DFT results

1. adsorbate-free Ge(100) reconstructed p(2×2) with buckled dimers, reaction Zr(NMe2)4 → Zr(NMe2)3* + NMe2* (dissociative adsorption), slab model with a 1.28 nm² lateral cell: r2SCAN+rVV10 length of the new Zr-Ge bond in the product 2.73 Å, length of the new N-Ge bond in the product 1.88 Å